According to AM05, Pd2Ge (space group P31m) has an electronic density of states near the Fermi level (within about 0.4 eV) of 0.240 states/eV per atom.